Calculated properties

CoK2Te2 in Ibam was studied in r²SCAN+rVV10, where its max. atomic moment equals 2.26 μB, its magnetisation μ0M equals 0.00 T and its energy of the lowest non-ferromagnetic order relative to the ferromagnetic state equals -121 meV per magnetic atom.
Within HSE06 hybrid DFT, Fe2AgOF5 in Imm2 is found to have a max. atomic moment of 3.89 μB, a magnetisation μ0M of 0.00 T and an energy of the lowest non-ferromagnetic order relative to the ferromagnetic state of -201 meV per magnetic atom.
Within r2SCAN meta-GGA, Co5Zr in F-43m is found to have a max. atomic moment of 1.92 μB, a magnetisation μ0M of 1.18 T, an absolute DOS spin polarization at EF of 56 % and an energy of the lowest non-ferromagnetic order relative to the ferromagnetic state of 109 meV per magnetic atom.
Within r²SCAN+U, Fe4Li5Na3O12 in C2/m is found to have a max. atomic moment of 3.25 μB, a magnetisation μ0M of 0.00 T and an energy of the lowest non-ferromagnetic order relative to the ferromagnetic state of -63 meV per magnetic atom.
Cs3NiO2(O2)2 in C2/c was studied in r²SCAN+U, where its max. atomic moment equals 0.79 μB and its magnetisation μ0M equals 0.15 T.
Within r2SCAN meta-GGA, Ni2ZrSnS6 in R3 is found to have a max. atomic moment of 1.33 μB, a magnetisation μ0M of 0.00 T and an energy of the lowest non-ferromagnetic order relative to the ferromagnetic state of -106 meV per magnetic atom.
MnCaCl4 in Fdd2 was studied in r²SCAN+U, where its max. atomic moment equals 4.50 μB, its magnetisation μ0M equals 0.00 T and its energy of the lowest non-ferromagnetic order relative to the ferromagnetic state equals -12 meV per magnetic atom.
Hf3Ti2Ir3Cu in P63/mcm was studied in r2SCAN meta-GGA, where its max. atomic moment equals 0.36 μB, its magnetisation μ0M equals 0.00 T, its absolute DOS spin polarization at EF equals 0.0 % and its energy of the lowest non-ferromagnetic order relative to the ferromagnetic state equals -1 meV per magnetic atom.
InNi4Mn in F-43m was studied in r2SCAN meta-GGA, where its max. atomic moment equals 3.98 μB, its magnetisation μ0M equals 0.87 T, its absolute DOS spin polarization at EF equals 28 % and its energy of the lowest non-ferromagnetic order relative to the ferromagnetic state equals 183.6 meV per magnetic atom.
Fe2K3Ge2S8 in P-1 was studied in r2SCAN meta-GGA, where its max. atomic moment equals 3.32 μB, its magnetisation μ0M equals 0.00 T, its absolute DOS spin polarization at EF equals 0.0 % and its energy of the lowest non-ferromagnetic order relative to the ferromagnetic state equals -96 meV per magnetic atom.
Fe4ZrYSi4 in P4/mmm was studied in r2SCAN meta-GGA, where its max. atomic moment equals 2.58 μB, its magnetisation μ0M equals 0.79 T, its absolute DOS spin polarization at EF equals 26 % and its energy of the lowest non-ferromagnetic order relative to the ferromagnetic state equals 11 meV per magnetic atom.
Within r2SCAN meta-GGA, Nb4Co7Ga2Ge2 in Fmm2 is found to have a max. atomic moment of 1.43 μB, a magnetisation μ0M of 0.40 T, an absolute DOS spin polarization at EF of 100 % and an energy of the lowest non-ferromagnetic order relative to the ferromagnetic state of 46.2 meV per magnetic atom.